Calculated properties

According to SevenNet-0+D3(BJ) (machine-learned potential), a neutral Hf vacancy in HfZrO4 (I41md) (24-atom cell, from the pure elements) has an E_form of 16.48 eV.